(311)-oriented Cu surface [Fm-3m], 7.5 Å thin film | PBEsol | theoretical band gap: 0.0 eV [experiment: bulk Cu (Fm-3m): band gap = 0 eV (a metal, no gap)]
Se [Pm-3m] | SCAN | density of states within about 0.4 eV of the Fermi energy: 0.494 states/eV per atom
Ga2PdLi [Fm-3m], copper incorporated on the palladium sublattice, site fraction 1/8 | SevenNet-l3i5 (machine-learned potential) | substitutional energy: 1.4 eV
SnHfSe2Te2 [Pm], two-dimensional crystal, thickness of 2 layers | PBE+D3(BJ) (remark: doubtful) | density of states within about 0.2 eV of the Fermi energy: 0.240 states/eV per atom
6H-CdI2 [P3m1], two-dimensional crystal, thickness of 2 layers | PBEsol+D3 | electron affinity: 4.0 eV
Cu3TaSe2S2 [Cmm2] | PBEsol | average distance between Se and its 4 nearest neighbours: 2.453 Å
PtSnS2Se2 [C2/m], two-dimensional crystal, 1 ML | PBE+D3(BJ) | electron affinity: 4.7 eV
V2NbTa2C5 [Immm] | PET-OMat-S (machine-learned potential) | bulk modulus B_0: 292 GPa
Mo2WNbS8 [Pmm2] | LDA (remark: doubtful) | density of states within about 0.4 eV of the Fermi energy: 0.233 states/eV per atom
(11-20)-oriented MoHfN2 surface [P-6m2], 3.6 Å thin film | r2SCAN | mean distance to the closest neighbouring atom: 2.030 Å | slab thickness d between the centres of the outermost atoms: 2.433 Å | minimum interatomic distance: 2.004 Å
CoCu [C2/m] | PET-OMat-S (machine-learned potential) | frequency of the lowest Γ-point optical mode (negative values denote imaginary frequencies): 112.4 cm⁻¹
(11-20)-oriented RuMoN2 surface [P63/mmc], 7.1 Å thin film | r2SCAN+rVV10 (remark: doubtful: it includes the strain energy of another functional's geometry) | γ_surf: 2.3 J/m²
NbTaLi2O6 [R3], neutral oxygen vacancy defect (site 2 of 2), pure-element reservoirs, 40-atom supercell | SevenNet-l3i5 (machine-learned potential) | formation energy: 5.3 eV
(001)-oriented NiFe2O3 surface [I4/mmm], 13.0 Å thin film | PBE | electron work function: 3.9 eV
(100)-oriented SnZnO3 surface [C2/m], 19.0 Å thin film | PBE | γ_surf: 0.6 J/m²
Th2N2BrCl [P21/m], selenium incorporated on the bromine sublattice, site fraction 1/4 | MACE-MPA-0 (machine-learned potential) | substitutional energy: 0.9 eV